Calculated properties

Crystal  System  Method  Remark  Result
amorphous gallium zinc oxide with an atomic Ga:Zn ratio of 5:1  O atom (neighbours Ga at 1.85 Å (which has 5 O), Ga at 1.86 Å (5 O), Zn at 1.99 Å (4 O)), defect-free, quenched sample 1, 1 eV broadening, energy scale calibrated to ZnO's measured peak  LAK with a full core hole on r2SCAN geometries  such values missed their lab check; a learned potential made the glass  oxygen K-edge photoabsorption onset (defined by σ reaching 0.25 Mb) 532.46 eV; intensity-weighted mean energy of the O K-edge absorption (528–548 eV) 538.99 eV; photon energy of the 1st of 4 absorption maxima at the oxygen K edge 535.0 eV; energy of the 2nd of 4 maxima in the oxygen K-edge X-ray absorption spectrum 537.8 eV; oxygen K-edge NEXAFS peak position (3rd peak out of 4) 539.3 eV; photon energy of the 4th of 4 absorption maxima at the oxygen K edge 544.2 eV
amorphous phase of In-Ga-Zn-O with 1:3:2 cation stoichiometry  O atom (of a hydroxyl; neighbours Zn at 2.08 Å (which has 4 O), Zn at 2.08 Å (4 O), In at 2.17 Å (6 O); H at 0.987 Å; 0.99 Å from the defect) at interstitial H (charge +1; as a hydroxyl; nearest metals Zn at 2.5 Å, Zn at 2.5 Å, In at 2.6 Å, In at 2.7 Å and In at 2.8 Å), 1 eV broadening, energy scale calibrated to ZnO's measured peak  r2SCAN with half a core hole  such values missed their lab check; a learned potential made the glass  oxygen K-edge photoabsorption onset (defined by σ reaching 0.25 Mb) 533.92 eV; intensity-weighted mean energy of the O K-edge absorption (528–548 eV) 539.88 eV; photon energy of the 1st of 2 absorption maxima at the oxygen K edge 536.6 eV; energy of the 2nd of 2 maxima in the oxygen K-edge X-ray absorption spectrum 539.0 eV